First-principles data

When C on Ge's site next to S on Ge's site in diamond-cubic Ge [Fd-3m] (at the measured lattice, charge +1, C3v symmetry) is calculated with DFT (PBEsol), the mean C–Ge distance over 3 neighbors of the defect C atom in a 64-site cell with one k-point is 1.961 angstrom and the mean S–Ge distance over 3 neighbors of the defect S atom in a 64-site cell with one k-point is 2.407 angstrom.